- B₂AlAsSb₂ in P3m1: GGA-PBEsol Hill shear modulus 61.96 GPa, polycrystalline Young's modulus (Hill) 150.9 GPa, elastic stiffness coefficient c11 181.8 GPa, elastic stiffness coefficient c12 43.22 GPa, elastic stiffness coefficient c13 36.77 GPa
- NaCl-type indium(III) arsenide: r²SCAN electronic DOS in a window of about ±0.2 eV centered on the Fermi energy 0.538 states/eV per atom, mean Fermi velocity ⟨vF⟩ 7.925 10⁵ m/s, Hill shear modulus 32.36 GPa, polycrystalline Young's modulus (Hill) 84.49 GPa, elastic stiffness coefficient c11 148.8 GPa, elastic stiffness coefficient c12 34.19 GPa; vs experimental value: InAs (F-43m): shear modulus = 28 GPa, Young's modulus = 76 GPa (polycrystal)
- CoAg in Cmmm: EAM (force field) B0 139 GPa
- ordered GaSb₀.₇₅P₀.₂₅ in P4̄3m: r²SCAN density ρ 5.283 g/cm³, mean distance to the closest neighbouring atom 2.512 Å, lattice parameter a 5.965 Å, Ga-site bond length averaged over the 4 nearest neighbours 2.585 Å
- NiRh2O4 in Fd-3m: SevenNet-l3i5 (machine-learned potential) (remark: not the ground state) wavenumber of the lowest-lying optical phonon at the Brillouin zone centre (negative if imaginary) 97.68 cm-1
- GaAl₂Sb₃ in P3m1, +0.8% equibiaxial strain in (101̄0): GGA-PBEsol lattice parameter c 10.73 Å, density ρ 4.604 g/cm³, mean distance to the closest neighbouring atom 2.665 Å, shortest Sb–neighbor distance in the first coordination shell 2.662 Å, longest Sb bond length in the first coordination shell 2.686 Å, ε⊥ (normal to the (101̄0) plane) -0.529 %
- ordered In₀.₅Ga₀.₅Te in R3m: PBE+D3(BJ) (remark: doubtful: the gap is so narrow that the bands may be crossed or inverted) computed band gap 0.1 eV
- Ta₈CN₇ in Pm, -1.5% strain applied along the [100] axis: GGA-PBEsol electronic DOS in a window of about ±0.4 eV centered on the Fermi energy 0.289 states/eV per atom, energy relative to the unstrained structure 2.290 meV per atom, axial stress under uniaxial loading (tensile positive) -3.723 GPa